| Crystal | Symmetry | Theory | Calculated largest energy gap near the Fermi level [eV] | Calculated E_LUMO − E_HOMO [eV] |
|---|---|---|---|---|
| tetragonal ordered PbS0.25Se0.75 | P4/mmm, no. 123 | DFT (r2SCAN) | 0.621 | 0.621 |